With r2SCAN+rVV10, we obtain for BiTaTe2 (P1) an average volume of bismuth atoms by Bader partitioning of 36.0 Å^3, an average volume of tantalum atoms by Bader partitioning of 15.9 Å^3 and an average volume of tellurium atoms by Bader partitioning of 31.9 Å^3. Calculations on PtRuZr<sub>2</sub>Sb<sub>2</sub> (I-42d, tetragonal) with r2SCAN meta-GGA yield an average volume of zirconium atoms by Bader partitioning of 14.8 Å^3, an average volume of ruthenium atoms by Bader partitioning of 22.0 Å^3, an average volume of platinum atoms by Bader partitioning of 25.1 Å^3 and an average volume of antimony atoms by Bader partitioning of 25.3 Å^3. Calculations on Nb14RhZn (Cmmm) with r2SCAN meta-GGA yield an average volume of niobium atoms by Bader partitioning of 17.3 Å^3, an average volume of rhodium atoms by Bader partitioning of 20.7 Å^3 and an average volume of zinc atoms by Bader partitioning of 16.0 Å^3. With r2SCAN meta-GGA, we obtain for Cu<sub>2</sub>TiSi<sub>2</sub> (I4/mmm, tetragonal) an average volume of titanium atoms by Bader partitioning of 11.0 Å^3, an average volume of copper atoms by Bader partitioning of 12.3 Å^3 and an average volume of silicon atoms by Bader partitioning of 15.7 Å^3. Calculations on SnMnCu<sub>2</sub>TeSe<sub>3</sub> (Cm, monoclinic) with r2SCAN+rVV10 yield an average volume of copper atoms by Bader partitioning of 15.6 Å^3, an average volume of manganese atoms by Bader partitioning of 15.8 Å^3, an average volume of tin atoms by Bader partitioning of 22.8 Å^3, an average volume of tellurium atoms by Bader partitioning of 36.8 Å^3 and an average volume of selenium atoms by Bader partitioning of 30.1 Å^3. With r2SCAN meta-GGA, we obtain for Sn<sub>3</sub>RuLa<sub>4</sub> (Pmm2, orthorhombic) an average volume of lanthanum atoms by Bader partitioning of 26.1 Å^3, an average volume of ruthenium atoms by Bader partitioning of 27.4 Å^3 and an average volume of tin atoms by Bader partitioning of 36.8 Å^3. Calculations on Ba2Au3Si (Pmm2) with r2SCAN meta-GGA yield an average volume of barium atoms by Bader partitioning of 26.8 Å^3, an average volume of gold atoms by Bader partitioning of 30.3 Å^3 and an average volume of silicon atoms by Bader partitioning of 22.7 Å^3. With r2SCAN meta-GGA, we obtain for V5Ru6Si (P2/m) an average volume of vanadium atoms by Bader partitioning of 9.3 Å^3, an average volume of ruthenium atoms by Bader partitioning of 16.9 Å^3 and an average volume of silicon atoms by Bader partitioning of 11.0 Å^3. Calculations on Pt<sub>6</sub>CoMn (P4/mmm, tetragonal) with r2SCAN meta-GGA yield an average volume of manganese atoms by Bader partitioning of 9.5 Å^3, an average volume of cobalt atoms by Bader partitioning of 9.8 Å^3 and an average volume of platinum atoms by Bader partitioning of 16.4 Å^3. With r2SCAN meta-GGA, we obtain for ZnMgLa<sub>3</sub> (Cmcm, orthorhombic) an average volume of lanthanum atoms by Bader partitioning of 32.1 Å^3, an average volume of magnesium atoms by Bader partitioning of 26.0 Å^3 and an average volume of zinc atoms by Bader partitioning of 31.3 Å^3. Calculations on PtFeSc<sub>4</sub> (C2/c, monoclinic) with r2SCAN meta-GGA yield an average volume of scandium atoms by Bader partitioning of 13.9 Å^3, an average volume of iron atoms by Bader partitioning of 26.6 Å^3 and an average volume of platinum atoms by Bader partitioning of 39.4 Å^3. Calculations on La2Ir3AgGe4 (P-4m2) with r2SCAN meta-GGA yield an average volume of lanthanum atoms by Bader partitioning of 20.8 Å^3, an average volume of iridium atoms by Bader partitioning of 23.1 Å^3, an average volume of silver atoms by Bader partitioning of 18.4 Å^3 and an average volume of germanium atoms by Bader partitioning of 15.9 Å^3.